r²SCAN+rVV10 gives La-doped polar orthorhombic HfO2 (Pca2₁) with La on 12.5% of cation sites and charge-compensating vacancies on 3.12% of O sites (stress-free, one quasi-random Hf28La4O62 cell) a volume per cation site of 34.52 Å³ and a mean polar displacement of the anions from their fluorite sites of 0.217 Å.
r²SCAN+rVV10 gives polar orthorhombic Hf0.5Zr0.5O2 with Ti substituting for 6.25% of the cations ((111) film at +1% biaxial strain, one quasi-random Hf15Zr15Ti2O64 cell, uniform polarization reversal with the polar and spacer layers swapping roles) (remark: another path to the same state is lower) a volume per cation site (at the transition state) of 35.17 Å³ and a calculated band gap (at the transition state) of 3.83 eV.
r²SCAN+rVV10 gives Na/Y co-substituted wurtzite ZnO with cation-site fractions of 4.17% Na and 4.17% Y (stress-free, one quasi-random Zn44Na2Y2O48 cell) a volume per cation site of 24.01 Å³, a c/a ratio of 1.591 and a mean internal parameter u of 0.3839.
r²SCAN+rVV10 gives polar orthorhombic (Pca21) HfO2 with uncompensated vacancies on 1.56% of the O sites ((111) film at 0% biaxial strain, Hf32O63 cell, uniform polarization reversal with the polar and spacer layers swapping roles) (remark: another path to the same state is lower) a volume per cation site (at the transition state) of 34.70 Å³ and a calculated band gap (at the transition state) of 2.12 eV.
r²SCAN+rVV10 predicts that Gd-doped polar orthorhombic Hf0.5Zr0.5O2 (Pca2₁) with Gd on 12.5% of cation sites and charge-compensating vacancies on 3.12% of O sites ((001) film at 0% biaxial strain, one quasi-random Hf14Zr14Gd4O62 cell) has a volume per cation site of 34.42 Å³, a mean polar displacement of the anions from their fluorite sites of 0.240 Å and a mean in-plane stress (positive if tensile) of 0.0 GPa.
r²SCAN+rVV10 gives wurtzite AlN with 20.8% Sc on the cation sublattice (stress-free, one quasi-random Al38Sc10N48 cell) a volume per cation site of 22.16 Å³, a c/a ratio of 1.565 and a mean internal parameter u of 0.3884.
r²SCAN+rVV10 gives tetragonal (P42/nmc) Hf0.5Zr0.5O2 with uncompensated vacancies on 3.12% of the O sites (clamped to the polar phase's (111) plane at +2% biaxial strain, in its own lowest orientation, one quasi-random Hf16Zr16O62 cell) (remark: the tetragonal cell is distorted, and is tetragonal only on average) a volume per cation site of 33.74 Å³ and a mean in-plane stress (positive if tensile) of 2.3 GPa.
r²SCAN+rVV10 gives tetragonal (P42/nmc) Hf0.5Zr0.5O2 with La on 3.12% of the cation sites, Sc on 3.12% of the cation sites and compensating vacancies on 1.56% of the O sites (stress-free, one quasi-random Hf15Zr15LaScO63 cell) (remark: the tetragonal cell is distorted, and is tetragonal only on average) a volume per cation site of 33.67 Å³.